DFT results

Formula  Space group  Theory  Result
W5SiB2  I4/mcm  DFT-r2SCAN  net spin moment 0.00 Bohr magnetons per atom
KPbBiF6  Imm2, #44  DFT-r2SCAN  formation energy from the elements -2.70 eV per atom
WMoO6  P21  DFT-HSE06  theoretical E_gap 3.15 eV
ScHfF7  Cmmm, #65  DFT-r2SCAN  net spin moment 0.00 Bohr magnetons per atom